At the DFT-PBEsol level, the calcium zinc arsenide CaZn2As2 (P-3m1) shows a lowest zone-centre optic mode frequency (negative when imaginary) of 65.08 cm-1.

At the MACE-MPA-0 (machine-learned potential) level, the titanium vanadium tungsten germanide TiVWGe6 (P2) shows a lowest zone-centre optic mode frequency (negative when imaginary) of 102.3 cm-1.

According to DFT (LDA), the calcium gallium tin hydride CaGaSnH (P3m1) has a lowest zone-centre optic mode frequency (negative when imaginary) of 140.8 cm-1.

According to PET-OMat-S+D3(BJ) (machine-learned potential), TiWO5 (I4mm) has a lowest zone-centre optic mode frequency (negative when imaginary) of -187.1 cm-1.

At the DFT-PBEsol level, the beryllium zinc selenide Be3ZnSe4 (R3m) shows a lowest zone-centre optic mode frequency (negative when imaginary) of 52.60 cm-1, a mean high-frequency relative permittivity of 6.383, a directionally averaged long-wavelength refractive index of 2.526 and a birefringence Δn (ne − no) of 0.022.

At the PBE+U+D3(BJ) level, the silver gold oxide AgAu3O2 (R-3m) shows a lowest zone-centre optic mode frequency (negative when imaginary) of 57.11 cm-1.

At the r2SCAN+rVV10 level, the titanium molybdenum aluminum carbide TiMoAlC (P-3m1) (+3% biaxial strain in the (0001) plane) shows a lowest zone-centre optic mode frequency (negative when imaginary) of 95.77 cm-1.

According to DFT-PBEsol, intermetallic NbCoPb (F-43m) (+4.5% biaxial strain in the (110) plane) has a lowest zone-centre optic mode frequency (negative when imaginary) of 148.8 cm-1.

According to PET-OMat-S (machine-learned potential), L12 Ni3Fe (Pm-3m) has a lowest zone-centre optic mode frequency (negative when imaginary) of 202.1 cm-1.

At the DFT-PBE level, ordered Sn0.5Si0.5C (P6_3mc) shows a lowest zone-centre optic mode frequency (negative when imaginary) of 83.70 cm-1 and a mean high-frequency relative permittivity of 8.455.

At the DFT-PBEsol level, a 2D sheet of As2S3 (+2% uniaxial strain in its plane, at right angles to a shortest lattice vector, other dimensions held) shows a lowest zone-centre optic mode frequency (negative when imaginary) of 36.42 cm-1.

At the DFT-PBE level, intermetallic CoAg (Cmmm) shows a lowest zone-centre optic mode frequency (negative when imaginary) of -59.16 cm-1.